Simulation summary

Ge, N substitutional neighboring a S substitutional, defect charge +1, lattice constants taken from experiment | DFT-r2SCAN (remark: such values missed their lab check; one k-point can split like atoms by about 0.3 eV) | average change in germanium 2p binding energy from its perfect-crystal value for 3 atoms 2.7 Å from the defect center (initial-state approximation): 0.62 eV | average change in germanium 2p binding energy from its perfect-crystal value for 3 atoms 3.3 Å from the defect center (initial-state approximation): 0.81 eV | average change in germanium 2p binding energy from its perfect-crystal value for 5 atoms 4.0 Å from the defect center (initial-state approximation): 0.28 eV | average change in germanium 2p binding energy from its perfect-crystal value for 3 atoms 4.9 Å from the defect center (initial-state approximation): 0.01 eV